Calculated properties

| Compound | System | Theory | Remark | Result |
|---|---|---|---|---|
| a free-standing (110) film of 8 cation layers cut from monoclinic (P21/c) Hf0.5Zr0.5O2 | Hf and Zr in alternate planes, with 1 × (O replaced by NH) on each face per 38 Å² cell | LDA on r²SCAN+rVV10 geometries | not checked against measurements | surface energy (mean of both faces, relative to the crystal and free NH3 and H2O at 0 K) 2.09 J/m2; energy relative to the bulk monoclinic (P21/c) phase and free NH3 and H2O at 0 K 622.2 meV per cation; energy of the crystal that it was cut from relative to the bulk monoclinic (P21/c) phase 0.3 meV per cation; energy change from the bare film (per O replaced by NH, taking up NH3 and giving off H2O, negative if favorable) 1.068 eV |
| free-standing rhombohedral (R3) HfO2(111) slab with 5 cation layers | indexed on a 5.1 × 5.1 × 5.1 Å cell, with 1 × (F⁻ added on the positive face and O replaced by F on the negative face) per 44 Å² cell | PBEsol on r²SCAN+rVV10 geometries | not checked against measurements; it may have no barrier to the lower form; only metastable | surface energy (mean of both faces, relative to the crystal and free HF and H2O at 0 K) 0.55 J/m2; energy relative to the bulk monoclinic (P21/c) phase and free HF and H2O at 0 K 342.9 meV per cation; vacuum level at the polarization's positive face minus that at its negative face 0.50 eV |
| a free-standing (100) film of 6 cation layers cut from monoclinic (P21/c) ZrO2 | with 2 H2O taken up on each face per 28 Å² cell | PBEsol on r²SCAN+rVV10 geometries | the same calculation in r2SCAN+rVV10 missed its lab check | surface energy (mean of both faces, relative to the crystal and free H2O at 0 K) -0.24 J/m2; energy change from the bare film (per H2O taken up, negative if favorable) -1.588 eV |
| free-standing rutile (P42/mnm) TiO2(001) slab with 10 cation layers | 2×2 cell, with 12 H2O taken up on each face per 84 Å² cell | r²SCAN on r²SCAN+rVV10 geometries | the same calculation in r2SCAN+rVV10 missed its lab check | surface energy (mean of both faces, relative to the crystal and free H2O at 0 K) -0.76 J/m2; energy change from the bare film (per H2O taken up, negative if favorable) -0.960 eV |